{"compound": "Mn2RhPd", "space_group": "No. 123", "method": "revPBE", "remark": "not the ground state", "DOS near EF (about ±0.2 eV) [states/eV per atom]": 0.540, "average vF [10⁵ m/s]": 3.780, "spin polarization ratio near the Fermi energy [%]": 44.31, "largest single-site spin moment (m_max) [μ_B]": 3.802}
{"compound": "Cr2AlVSe6", "space_group": "R3", "system": "on the lattice of Cr2AlNbSe6", "method": "PBEsol", "remark": "doubtful", "DOS near EF (about ±0.2 eV) [states/eV per atom]": 0.224, "spin polarization ratio near the Fermi energy [%]": 73.12}
{"compound": "CuZr", "space_group": "No. 8", "method": "PBEsol", "DOS near EF (about ±0.2 eV) [states/eV per atom]": 0.986}
{"compound": "Na2LiSb3S6", "space_group": "No. 10", "method": "PBE", "mean Sb-site bond distance (CN = 6) [Å]": 2.770}
{"compound": "MgZnO2", "space_group": "No. 156", "method": "rigid-ion Morse (force field)", "shear modulus (VRH average) [GPa]": 34.33, "E_Hill [GPa]": 94.85, "energy relative to the Pmm2 phase [meV/atom]": -21.28}
{"compound": "C", "space_group": "R-3m", "system": "started as R-3m (form 1)", "method": "optB86b-vdW", "computed Eg [eV]": 0.00, "experiment": "C (diamond): band gap = 5.5 eV (indirect, CVD diamond, EELS)"}
{"compound": "Ag3Zn", "space_group": "No. 221", "method": "PBEsol", "mean atomic volume [Å^3/atom]": 16.0}
{"compound": "Re2S3Se", "system": "sheet", "method": "PBEsol", "average nearest-neighbor distance [Å]": 2.399, "out-of-plane distance between the outermost atoms [Å]": 3.404, "unit-cell edge length a [Å]": 3.027, "lattice constant b [Å]": 5.694, "mean Re-site bond distance (CN = 6) [Å]": 2.430}